Computed values

| Compound | Symmetry | System | Method | Remark | Result |
|---|---|---|---|---|---|
| AsNZr | Cmcm, No. 63 | - | r2SCAN | - | theoretical density 5.31 g cm⁻³; energy relative to competing phases 105 meV per atom; crystal binding energy relative to isolated atoms 5.65 eV atom⁻¹; density of states at the Fermi level 0.15 per eV per atom |
| bixbyite-type aluminum oxide | - | - | G₀W₀@r2SCAN | - | calculated direct QP gap (G₀W₀+SOC) 8.86 eV; calculated minimum direct gap minus fundamental gap from G0W0 with spin-orbit coupling 0.02 eV |
| Fe4NiTe4 | Pmm2, No. 25 | - | r2SCAN | - | volume 21.7 Å3/atom |
| infinite-layer CuO2Sr | - | - | r2SCAN+U | - | G 74 GPa; Young's modulus 185 GPa |
| AuCO3 | Cmcm, No. 63 | - | r2SCAN | - | net spin moment 0.00 μB/atom |
| Au11Mg6ReSc6Sn12 | Pm, No. 6 | - | r2SCAN | - | G 35 GPa; Young's modulus 92 GPa |
| La12Mo11O36 | P-1, No. 2 | - | r2SCAN+U | - | G 64 GPa; Young's modulus 168 GPa |
| HfSi2Ta3 | Cmmm, No. 65 | - | r2SCAN | - | theoretical density 13.03 g cm⁻³; energy relative to competing phases 27 meV per atom; crystal binding energy relative to isolated atoms 7.25 eV atom⁻¹; density of states at the Fermi level 0.53 per eV per atom |
| YBiSc2(BO3)4 | P-1 | - | r2SCAN | - | theoretical density 4.63 g cm⁻³; energy relative to competing phases 6 meV per atom; crystal binding energy relative to isolated atoms 6.64 eV atom⁻¹ |
| HNTh | Pnma, No. 62 | - | r2SCAN | - | theoretical density 9.51 g cm⁻³; crystal binding energy relative to isolated atoms 5.74 eV atom⁻¹ |
| ZnInGa2As3Te | Pc | - | HSE06 with spin-orbit coupling | - | HSE06 spin splitting at the conduction band minimum 0.000 meV; linear spin-splitting coefficient at the conduction band minimum (HSE06) 0.05 eV Å; Rashba contribution to the spin texture at the conduction band edge (HSE06) 84 %; HSE06 single-axis weight of the spin polarisation at the bottom of the conduction band 86 %; HSE06-calculated overall uniaxial share of spin polarisation at the conduction band edge 86 %; ΔE_valley (VBM, HSE06) 0.000 meV |
| chalcopyrite BCuSe2 | - | - | HSE06 | - | calculated min. direct gap 2.36 eV; calculated SOC-corrected band gap 2.32 eV |
| DyBO3 | C2/c | Si on B's site | the study of a defect in HSE06 (with r2SCAN's lattice and size correction) | 4f levels left out | dopant donor level below the CBM (HSE06) 1.66 eV; defect acceptor charge transition level (CTL) relative to E_V from the HSE06 hybrid functional 5.57 eV; HSE06 depth of the defect's deepest level from the nearer band edge 1.66 eV |
| Ag2Pt3 | Cmc21, No. 36 | - | r2SCAN | - | volume 16.0 Å3/atom |
| Al4Fe9Ti3 (001) | P4/mmm, No. 123 | - | r2SCAN | - | E_surf 2.05 J/m2 |
| O8ScTlW2 | P-3m1, No. 164 | - | r2SCAN+rVV10 | - | theoretical density 5.81 g cm⁻³; energy relative to competing phases 63 meV per atom; crystal binding energy relative to isolated atoms 6.34 eV atom⁻¹ |